In4As2NP (Cm) / GGA-PBEsol / G_VRH: 25.81 GPa / VRH Young's modulus: 68.60 GPa / highest zone-center phonon frequency of the computed cell: 451.8 cm^-1 / enthalpy of mixing ΔH_mix from the Cm end members In4N3P and In4As3P: 82.11 meV atom⁻¹ / Poisson's ratio (Hill): 0.329 / Vickers hardness (empirical model): 3.897 GPa
CaRaBaSeO6 (F-43m, #216) / GGA-PBEsol / G_VRH: 71.01 GPa / VRH Young's modulus: 178.1 GPa / elastic modulus C11: 218.8 GPa / elastic modulus C12: 71.32 GPa / elastic modulus C44: 69.26 GPa
Mo3WNb (Cmcm, #63) / PET-OMat-S (machine-learned potential) / G_VRH: 106.6 GPa / VRH Young's modulus: 279.4 GPa / highest zone-center phonon frequency of the computed cell: 257.2 cm^-1 / enthalpy of mixing ΔH_mix from the I4/mmm end members W2Mo3 and Nb2Mo3: -21.42 meV atom⁻¹ / Poisson's ratio (Hill): 0.310 / polycrystalline longitudinal elastic wave velocity vl: 5.804 km s⁻¹
AlAgTe2 (Pmn21, #31) / PET-OMat-S (machine-learned potential) / G_VRH: 12.94 GPa / VRH Young's modulus: 34.84 GPa / Poisson's ratio (Hill): 0.346 / polycrystalline longitudinal elastic wave velocity vl: 3.290 km s⁻¹ / polycrystalline shear wave velocity: 1.596 km s⁻¹ / ΘD (elastic): 168.4 K